A 2D slab of Ba1 F4 Sn1 [P4/nmm, #129] (2 layers) was studied in RPBE+D3, where its calculated band-gap energy equals 3.5 eV.